First-principles data

formula	space group	system	functional	result	measured
L12 PdCu3	Pm-3m	-	PBE	lattice parameter a 3.720 Å; theoretical density 9.582 g/cm³; average nearest-neighbor distance 2.630 Å; mean nearest-neighbour (NN) distance of palladium for a coordination number of 12 2.630 Å	a = 3.662 Å (α', ordered Cu3Au type)
ordered Mg0.5Zn0.5O	No. 156	nickel atom occupying a zinc lattice site (Ni_Zn), 1 out of 9	PBE	lattice parameter a 3.304 Å; unit cell dimension c 5.183 Å; mean distance between the dopant and its 4 nearest neighbours 1.995 Å; change in cell volume per atom -0.238 %	-
NiRu2	No. 164	-	PBEsol	lattice parameter a 2.631 Å; unit cell dimension c 6.296 Å	-
ordered Cd0.2Zn0.8Se	No. 160	arsenic atom occupying a selenium lattice site (As_Se) (site 2 of 5), 20% As doping	PBE	lattice parameter a 4.077 Å; unit cell dimension c 51.44 Å; mean distance between the dopant and its 4 nearest neighbours 2.504 Å; change in cell volume per atom -0.380 %	-
CN5Ti6	No. 2	-	r2SCAN	lattice parameter a 3.003 Å; cell parameter along the b axis 5.203 Å; unit cell dimension c 7.946 Å	-
HfO9Sr3Ti2	No. 123	lanthanum atom occupying a strontium lattice site (La_Sr) (site 2 of 2), 1 out of 6	PBE	lattice parameter a 4.030 Å; unit cell dimension c 11.97 Å; mean distance between the dopant and its 12 nearest neighbours 2.781 Å; change in cell volume per atom 0.197 %	-
ZnPb3O4	P4mm	In substituting for Pb (site 3 of 3), 16.7% In	PBE+D3(BJ)	lattice parameter a 4.012 Å; unit cell dimension c 8.955 Å; mean distance between the dopant and its 4 nearest neighbours 2.215 Å; change in cell volume per atom -1.905 %	-
O2Ti	-	(110)-oriented slab, with a thickness of about 10 Å	PBEsol	lattice parameter a 2.940 Å; cell parameter along the b axis 6.497 Å; average nearest-neighbor distance 1.882 Å; thickness t measured between outermost atomic centres 8.911 Å	-